Simulation summary

[GFN1-xTB (tight binding)] SnSi4C5 [P3m1]: lowest zone-center optical phonon frequency (negative if imaginary) = 87.99 cm⁻¹
[PBEsol+D3(BJ)] wurtzite AlAs [P6_3mc]: lowest zone-center optical phonon frequency (negative if imaginary) = 64.03 cm⁻¹
[SevenNet-0 (machine-learned potential)] cubic perovskite PbHfO3: lowest zone-center optical phonon frequency (negative if imaginary) = -117.2 cm⁻¹
[DFT-LDA] trigonal Se [P3_221], -3.6% biaxial strain in the (0001) plane, other dimensions held: lowest zone-center optical phonon frequency (negative if imaginary) = 137.6 cm⁻¹
[PET-OMAD-S (machine-learned potential)] HfTlAlBi2 intermetallic [P-4m2]: lowest zone-center optical phonon frequency (negative if imaginary) = 34.51 cm⁻¹
[GGA-PBE] TaAs (tantalum arsenide) [I4_1md], -1% biaxial strain in the (001) plane: lowest zone-center optical phonon frequency (negative if imaginary) = 121.2 cm⁻¹
[GGA-PBEsol] SnPb3Se4 [Pm-3m]: lowest zone-center optical phonon frequency (negative if imaginary) = -34.74 cm⁻¹
[GGA-PBEsol] Al3NPAs [P3m1], +2% biaxial strain in the (0001) plane, other dimensions held: lowest zone-center optical phonon frequency (negative if imaginary) = 78.79 cm⁻¹
[PBE+D3(BJ)] MgZnO2 (magnesium zinc oxide) [Pmma]: lowest zone-center optical phonon frequency (negative if imaginary) = 71.96 cm⁻¹, mean clamped-ion dielectric constant = 3.751
[PET-OMat-S (machine-learned potential)] Cd2AsCl [P-6m2]: lowest zone-center optical phonon frequency (negative if imaginary) = -35.19 cm⁻¹
[PET-OMat-S (machine-learned potential)] HfZr3Si4 (hafnium zirconium silicide) [Pm]: lowest zone-center optical phonon frequency (negative if imaginary) = 124.7 cm⁻¹
[GFN1-xTB (tight binding)] InAs (indium arsenide), +6.75% shear strain between [001] and [110]: lowest zone-center optical phonon frequency (negative if imaginary) = 224.2 cm⁻¹